{"formula": "monoclinic Ge3Si13", "sg": "Cm, #8", "case": "+1.6% biaxial strain parallel to (001)", "xc": "DFT (PBEsol)", "computed Eg [eV]": 0.27}